DFT results

At the SevenNet-l3i5+D3(BJ) (machine-learned potential) level, Pb3SnTi2O9 [Cmmm] shows a heat of formation of -2.06 eV/atom.